First-principles data

| formula | space group | case | method | mean distance to the closest neighbouring atom [angstrom] | vertical distance between the film's topmost and bottommost nuclei [angstrom] | separation of the closest pair of atoms [angstrom] |
|---|---|---|---|---|---|---|
| Nb4NiAs | P4/mcc | (101) surface, 3.9 Å film | DFT (r2SCAN) | 2.507 | 2.964 | 2.374 |